DFT results

GaAl₄As₄Sb [I-4m2] was studied in PBEsol, where its heat of formation equals -0.3 eV/atom.
Within r2SCAN+rVV10, a substitutional phosphorus impurity at the selenium site (site 1 of 2) in ordered PbS₀.₆₂₅Se₀.₃₇₅ [P2/m] (1-in-6 replacement) (remark: doubtful) is found to have a total spin magnetic moment of the cell of 0.333 Bohr magnetons and a highest spin magnetic moment among all atomic sites of 0.101 Bohr magnetons.
A substitutional beryllium impurity at the silicon site (site 1 of 2) in beta-FeSi₂ (doped with 6.25% beryllium) was studied in optB88-vdW (remark: doubtful: the moment doesn't fit the electron count, so bands are partly filled on this k-mesh), where its total spin magnetic moment of the cell equals 1.715 Bohr magnetons and its highest spin magnetic moment among all atomic sites equals 0.553 Bohr magnetons.
Within r2SCAN+rVV10, a neutral aluminum-on-gallium antisite in MnGaAlO₄ [Cmcm] (periodic cell with 28 atoms) (remark: not the ground state) is found to have a total spin magnetic moment of the cell of 20 Bohr magnetons and a highest spin magnetic moment among all atomic sites of 4.428 Bohr magnetons.